DFT results

Within PBEsol, InAl3O6 (space group #8) is found to have a harmonic mean of the directional hole effective masses of 5.309 m0.